DFT results

Pt3Te8 (R-3), (10-10) surface
functional: BEEF-vdW, on RPBE's structures
remark: relaxed again to a volume 8% larger than its try's
H adsorption energy (BEEF-vdW): 0.09 eV
S adsorption energy (BEEF-vdW): 0.08 eV
BEEF-vdW adsorption energy difference (H minus S): 0.01 eV

alpha-niobium dioxide, interstitial chlorine (Cl_i)
functional: r2SCAN meta-GGA
remark: with the framework broken
binding energy of a single interstitial Cl atom: -2.26 eV